1. bismuth oxysulfide (space group Pnnm), +1.5% isotropic strain within the (100) plane: HSE volume 18.2 Å³/atom
2. Cs2Ca2H2Cl3F (space group Cmme): GGA-PBEsol volume 24.9 Å³/atom
3. NaNCO (space group R3m), at 8 GPa: HSE06@PBE calculated smallest direct gap 6.320 eV
4. Hf2ZrSe5Te (space group P3m1): rev-vdW-DF2 density of states within about 0.2 eV of the Fermi level 0.180 states/eV per atom
5. yttrium aluminum sulfide Y4AlS3 (space group I4/mmm), with the lattice vectors of Y4InS3: r²SCAN bulk modulus 69 GPa
6. gallium cobalt fluoride GaCoF6 (space group R-3): PBEsol+DMFT largest lasting moment of a d shell in the paramagnet 3.819 μB, largest instantaneous moment of a d shell 3.840 μB
7. Sn3Ge6C (space group R3m): GGA-PBEsol lattice constant a 4.034 Å, lattice constant c 50.97 Å, density 5.576 g/cm³, mean distance to the nearest neighbour 2.422 Å
8. osmium cobalt germanide Os2CoGe (space group F-43m): WC net magnetic moment 0.43 μB/atom
9. hafnium ruthenium carbide HfRu3C (space group Pm-3m): PBEsol+DMFT largest lasting moment of a d shell in the paramagnet 0.072 μB, largest instantaneous moment of a d shell 1.521 μB, mass enhancement of the quasiparticles 1.173
10. copper tin tungsten sulfide Cu6SnWS8 (space group F-43m): MACE-MPA-0 (machine-learned potential) bulk modulus 55 GPa
11. intermetallic Ir7Hg (space group Fm-3m): r²SCAN reflectance at 589 nm 75.61 %, refractive index at 589 nm 2.404, extinction coefficient at 589 nm 5.276, refractive index at 193 nm 1.186, extinction coefficient at 193 nm 1.819
12. intermetallic ScFeCo (space group Imma): SevenNet-l3i5 (machine-learned potential) (remark: without LO-TO splitting) highest zone-center phonon frequency 255 cm-1